| Compound | Space group | Case | Theory | Remark | Result |
|---|---|---|---|---|---|
| orthorhombic Na$_2$PdClBr$_3$ | Amm2, orthorhombic | - | DFT (PBEsol) | - | cell volume per atom 26.5 A^3/atom |
| GaAl2As3 | I-4m2 | -2.4% biaxial strain in the (110) plane | r2SCAN meta-GGA | - | lowest optical-branch frequency at the BZ center (negative for an imaginary mode) 84.41 cm-1; average lattice thermal conductivity at 300 K 47.01 W/(m·K); lattice thermal conductivity perpendicular to the c axis at 300 K 51.72 W/(m·K); mean κ$_{lat}$ of the monoisotopic crystal at T = 300 K 47.60 W/(m·K) |
| BeZn5S4Te2 | Cm | - | DFT (PBEsol) | doubtful | ε$_s$ 10.1 |
| B19 MoRh | Pmma, orthorhombic | - | optB88-vdW | - | density of states N(E) averaged over approximately E$_F$ ± 0.2 eV 0.835 states/eV per atom; avg. Fermi velocity v$_F$ 4.907 10⁵ m/s |
| hexagonal TaAlB$_4$ | P6/mmm, hexagonal | - | MACE-MPA-0 (machine-learned potential) | - | lowest optical-branch frequency at the BZ center (negative for an imaginary mode) 156.4 cm-1 |
| orthorhombic YCu$_3$Si$_2$ | Cmmm, orthorhombic | - | PET-MAD-S 1.6 (machine-learned potential) | - | bulk modulus B 125 GPa |
| trigonal CaScCu$_2$Si$_2$ | P$\bar{3}$m1, trigonal | in the CaScCu$_2$Ga$_2$ lattice | HSE06 hybrid DFT | - | calculated E$_{gap}$ 0.00 eV |
| tetragonal BaCdIn$_3$ | I4mm, tetragonal | - | DFT (PBEsol) | - | ρλ figure of merit for basal-plane transport 15.24 10⁻¹⁶ Ω m²; Poisson's ratio (Hill) 0.305; polycrystalline longitudinal sound velocity 3.102 km s⁻¹; v$_t$ (polycrystal) 1.644 km s⁻¹; Debye temperature Θ$_D$ from the average sound velocity 179.3 K |